Calculated properties

r2SCAN on HSE06 geometries gives Al(Si)-Hᵢ in Si₂N₂O (space group Cmc2₁) (charge -1, spin 1/2, about C1 symmetry, nucleus: N with 3 Si at 1.71 to 1.74 Å, 2.55 Å from the atom with the most spin) (remark: this charge is never the stable one; in a test radical the isotropic part was over 25% off the all-electron value) a ¹⁴N isotropic hyperfine coupling constant of 7.54 MHz and a nitrogen-14 anisotropic hyperfine parameter (A∥ − a)/2 of 2.24 MHz.